Simulation summary

With r²SCAN+rVV10, we obtain for CsSeS [P-1] a mean surface energy of the equilibrium morphology of 0.21 J/m², a Wulff area fraction of the main facet family of 26 %, a flatness of the equilibrium crystal habit of 1.05, an elongation of the equilibrium crystal habit of 1.22, an equilibrium crystal shape (ECS) sphericity Ψ of 0.91 and a formation energy of a 5 nm nanoparticle of -0.772 eV per atom.
With DFT-r2SCAN, we obtain for NaTa12Nb4W5TeSe [P4mm] a mean surface energy of the equilibrium morphology of 0.72 J/m², a Wulff area fraction of the main facet family of 78 %, a flatness of the equilibrium crystal habit of 6.65, an elongation of the equilibrium crystal habit of 1, an equilibrium crystal shape (ECS) sphericity Ψ of 0.53 and a formation energy of a 5 nm nanoparticle of 0.018 eV per atom.
Calculations on cubic lanthanum silver oxide LaAg₃O₄ [Pm-3n] with DFT-r2SCAN yield a mean surface energy of the equilibrium morphology of 0.66 J/m², a Wulff area fraction of the main facet family of 100 %, a flatness of the equilibrium crystal habit of 1, an elongation of the equilibrium crystal habit of 1, an equilibrium crystal shape (ECS) sphericity Ψ of 0.95 and a formation energy of a 5 nm nanoparticle of -1.167 eV per atom.
Calculations on trigonal Ta₁₄HgGa₃SnC₁₀ [P3m1] with DFT-r2SCAN yield a mean surface energy of the equilibrium morphology of 1.02 J/m², a Wulff area fraction of the main facet family of 68 %, a flatness of the equilibrium crystal habit of 3.8, an elongation of the equilibrium crystal habit of 1, an equilibrium crystal shape (ECS) sphericity Ψ of 0.66 and a formation energy of a 5 nm nanoparticle of -0.439 eV per atom.